{"formula": "ZrAl3-type Pd3In", "sg": "I4/mmm", "xc": "PET-OMat-S (machine-learned potential)", "minimum optical phonon frequency ω_min at the Γ point (imaginary modes negative) [1/cm]": 95.32}
{"formula": "Sc2ZrPd3", "sg": "P4/mmm", "xc": "LDA", "D(E) averaged from about 0.2 eV below to about 0.2 eV above EF [states/eV per atom]": 0.806}
{"formula": "ordered Hg0.2Zn0.8Se0.2Te0.8", "sg": "#8", "case": "(001) biaxial strain, ε = +1.5%", "xc": "Stillinger-Weber (force field)", "volume per atom [Å^3/atom]": 28.5}
{"formula": "Cu2GeCl6", "sg": "#148", "xc": "PET-OMat-S+D3(BJ) (machine-learned potential)", "elastic modulus C44 [GPa]": 9.81, "Poisson's ratio from the Hill-averaged bulk and shear moduli": 0.218}
{"formula": "ZrTe2S", "sg": "#11", "xc": "r2SCAN+D3(BJ)-ATM", "D(E) averaged from about 0.4 eV below to about 0.4 eV above EF [states/eV per atom]": 0.173}
{"formula": "HfMnBr6", "sg": "#148", "xc": "HSE06", "remark": "doubtful", "reciprocal of the direction-averaged inverse hole effective mass [m₀]": 1.002}
{"formula": "monoclinic NbAlO4", "case": "uniaxial [010] strain of +1.5%", "xc": "r2SCAN", "minimum optical phonon frequency ω_min at the Γ point (imaginary modes negative) [1/cm]": 117.2, "⟨ε∞⟩": 3.906, "isotropically averaged refractive index n(λ → ∞)": 1.976}
{"formula": "PtCoBaP2", "sg": "#119", "xc": "PBEsol", "elastic modulus C13 [GPa]": 63.99, "elastic modulus C33 [GPa]": 120.7, "elastic modulus C44 [GPa]": 43.60, "largest atomic spin magnetic moment [Bohr magnetons]": 0.760, "Poisson's ratio from the Hill-averaged bulk and shear moduli": 0.285, "longitudinal sound velocity vl (polycrystalline) [km s⁻¹]": 4.257}
{"formula": "ZnPb3STe2Se", "sg": "#6", "case": "uniaxial [001] strain of +2.4%", "xc": "HSE06", "distance from sulfur to the furthest atom in its first coordination sphere [angstrom]": 2.839, "mean transverse strain ε_trans [%]": -0.667}
{"formula": "AgScSe2", "sg": "#160", "case": "uniaxial [0001] strain of +1.5%", "xc": "r2SCAN", "minimum optical phonon frequency ω_min at the Γ point (imaginary modes negative) [1/cm]": 44.66, "⟨ε∞⟩": 8.421, "isotropically averaged refractive index n(λ → ∞)": 2.902}
{"formula": "LuTaO4", "sg": "Cmc21", "xc": "SOGGA", "remark": "doubtful: it includes the strain energy of another functional's geometry", "formation energy [eV/atom]": -3.14}
{"formula": "Ca3STe2", "sg": "#139", "xc": "DD-r2SCANH", "calculated min. direct gap [eV]": 3.092}
{"formula": "TiF", "sg": "#166", "case": "(0001) biaxial strain, ε = +1%", "xc": "r2SCAN+D3(BJ)", "minimum optical phonon frequency ω_min at the Γ point (imaginary modes negative) [1/cm]": 148.7}
{"formula": "AgNiSr2Si6", "sg": "#38", "xc": "rSCAN", "D(E) averaged from about 0.4 eV below to about 0.4 eV above EF [states/eV per atom]": 0.298}
{"formula": "WSi", "sg": "#129", "xc": "r2SCAN", "D(E) averaged from about 0.2 eV below to about 0.2 eV above EF [states/eV per atom]": 0.228, "average Fermi velocity [10⁵ m/s]": 5.218, "Voigt–Reuss–Hill shear modulus [GPa]": 175.7, "modulus of elasticity (Hill average) [GPa]": 428.8, "elastic modulus C11 [GPa]": 398.9, "elastic modulus C12 [GPa]": 172.2}
{"formula": "PbZrO4", "sg": "#65", "xc": "LDA", "electron effective mass [m₀]": 0.26}